Within r²SCAN, an La atom dissolved interstitially in amorphous InGaZnO$_{4}$ (charge state +3, averaged over the lowest-energy site in each cell) (remark: a learned potential made the glass) is found to have a La Bader charge of 2.22 e and a total magnetization of 0 μ_B.